Calculated properties

compound  system  method  remark  result
amorphous In-Ga oxide (In:Ga = 1:5)  O atom (bonded to 3 Ga; 2.81 Å from the defect) at an O vacancy holding one H (charge +1; as H on metal; the missing O was bonded to 3 Ga; nearest metals Ga at 1.7 Å, Ga at 2.1 Å, Ga at 2.2 Å, Ga at 3.4 Å and Ga at 3.6 Å)  r2SCAN  such values missed their lab check; a learned potential made the glass; the structure isn't a minimum in HSE06  C_Q (e²qQ/h) of ¹⁷O 6.95 MHz; η<sub>Q</sub> 0.11
amorphous In-Zn-O with In:Zn = 1:5  O atom (bonded to 1 In and 3 Zn; 2.59 Å from the defect) at interstitial H (charge -1; as H on metal; nearest metals Zn at 1.7 Å, Zn at 1.7 Å, Zn at 2.6 Å, In at 2.6 Å and In at 3.3 Å)  HSE06 on r²SCAN geometries  such values missed their lab check; a learned potential made the glass; usually not the lowest form at this charge  C_Q (e²qQ/h) of ¹⁷O -2.93 MHz
amorphous In-Zn-O with In:Zn = 1:1  O atom (bonded to 4 In; 3.59 Å from the defect) at interstitial H (charge -1; as a hydroxyl; nearest metals In at 2.6 Å, Zn at 2.6 Å, In at 2.6 Å, In at 2.9 Å and Zn at 2.9 Å)  HSE06 on r²SCAN geometries  such values missed their lab check; a learned potential made the glass; metals trap two of the electrons, and in HSE06 such forms are almost never as stable as charge +1; includes a lasting rearrangement of the glass  C_Q (e²qQ/h) of ¹⁷O -2.10 MHz
amorphous In-Zn-O with In:Zn = 5:1  O atom (bonded to 3 In and 1 Zn; 2.79 Å from the defect) at an O vacancy holding two H (charge +2; as one H on metal and a hydroxyl; the missing O was bonded to 3 In; nearest metals In at 2.0 Å, In at 2.3 Å, In at 2.7 Å, Zn at 2.8 Å and In at 3.5 Å)  LAK on r²SCAN geometries  such values missed their lab check; a learned potential made the glass  C_Q (e²qQ/h) of ¹⁷O 2.66 MHz
In-Ga-Zn oxide (amorphous, 10:1:1 metal atomic ratio)  O atom (bonded to 3 In; 3.89 Å from the defect) at interstitial H (charge -1; as a hydroxyl; nearest metals In at 2.5 Å, In at 2.7 Å, In at 2.8 Å, Ga at 2.8 Å and Ga at 2.9 Å)  HSE06 on r²SCAN geometries  such values missed their lab check; a learned potential made the glass; it may ionize in a larger cell; metals trap two of the electrons, and in HSE06 such forms are almost never as stable as charge +1  C_Q (e²qQ/h) of ¹⁷O 4.30 MHz
amorphous Ga2O3  O atom (bonded to 3 Ga at 1.83 to 1.95 Å), defect-free, quenched sample 6  r²SCAN with semicore states  such values missed their lab check; a learned potential made the glass  C_Q (e²qQ/h) of ¹⁷O 4.93 MHz
amorphous In-Ga-Zn oxide (In:Ga:Zn = 1:2:1)  O atom (bonded to 3 In and 1 Ga; 2.59 Å from the defect) at an O vacancy with one H 3.9 Å away (charge -1; as H on metal; the missing O was bonded to 1 In, 2 Ga and 1 Zn; the metals nearest to the vacant site are Ga at 1.8 Å, In at 2.0 Å, In at 2.2 Å, Zn at 2.5 Å and In at 3.2 Å)  r2SCAN  such values missed their lab check; a learned potential made the glass; the structure isn't a minimum in HSE06; metals trap two of the electrons, and in HSE06 such forms are almost never as stable as charge +1  C_Q (e²qQ/h) of ¹⁷O 1.64 MHz; η<sub>Q</sub> 0.73
amorphous form of In<sub>2</sub>O<sub>3</sub>  O atom (bonded to 4 In at 2.16 to 2.60 Å), defect-free, quenched sample 5  r²SCAN with semicore states  such values missed their lab check; a learned potential made the glass  C_Q (e²qQ/h) of ¹⁷O -2.55 MHz